We ran rev-vdW-DF2 on AlCpCl2 adsorbed on Al/Ru-terminated RuAl(110) (remark: an adsorbate's ring lies on the surface, and has nearly left its metal) and found that its adsorption zero-point energy difference, adsorbed minus free state is -0.04 eV, its net Bader charge of the adsorbate is -0.52 e, its ΔΦ (after minus before adsorption) at one adsorbate per 1.01 nm² is -0.38 eV and its maximum harmonic vibrational wavenumber of the adsorbate is 3082 cm⁻¹.

When the recoil ejection of MoH from the surface of initially bare Mo(110), then modified (added H: 10.7 per nm²) (kick along the outward normal to the group MoH as a whole with ligands that it shared with its neighbours, which has 10 Mo-Mo, 2 Mo-H and 2 H-Mo bonds to the surface and whose Mo lies 1.06 Å below the highest atom, 0.84 nm² cell at 0 K) is calculated with PBEsol on r2SCAN geometries (remark: the same calculation in r2SCAN missed its lab check on differences between elements' cohesive energies), the unrelaxed removal energy of neutral MoH (all atoms fixed) is 10.16 eV.

When a freestanding 0.59 nm thick membrane with (001) surface orientation, made of tantalum arsenide (I4$_{1}$md) (4 atomic planes, different top and bottom terminations (top: Ta), ordered array of 8.4 H adatoms per nm² on the upper surface) is calculated with PBEsol on rescaled r2SCAN geometries (remark: functionals differ widely on its moments), the highest atom-resolved magnetic moment is 0.06 Bohr magnetons, the minimum atomic magnetic moment m$_{min}$ (negative when opposite to the largest moment) is 0.00 Bohr magnetons and the net magnetic moment per 5-atom cell (sum of atomic moments) is 0.08 Bohr magnetons.

When vacancy-mediated migration of Mg in titanium diboride (P6/mmm) (Ti-site substitutional–vacancy pair, vacancy also on the Ti site) is calculated with PBEsol on r2SCAN geometries (remark: not checked against measurements; may not be converged with the cell's size), the vacancy–solute binding energy, positive for attraction is -0.22 eV.